{"formula": "amorphous SiO2 with a surface OH density of 4.1 nm⁻²", "case": "reaction O-H* + O-La(C5H5)2* → (O)2La(C5H5)* + CpH (later ligand exchange; following O-H* + LaCp3 → O-La(C5H5)2* + CpH; the grafted La is bonded to one O and two OH of the surface), periodic cell with a 1.45 nm² cross section", "xc": "r²SCAN+rVV10", "remark": "one patch of a glass that a learned potential made", "saddle-point distance R(H···C) of the bond formed in the reaction [Å]": 1.43, "saddle-point distance R(La···O) of the bond formed in the reaction [Å]": 2.41, "TS bond length of the scissile O-H bond [Å]": 1.21, "La-C distance at the transition state (a bond that the reaction breaks, shortest of 5) [Å]": 3.24, "La-C distance at the transition state (a bond that the reaction breaks, longest of 5) [Å]": 4.19, "lower bound on the imaginary frequency of the transition state [cm^-1]": 953}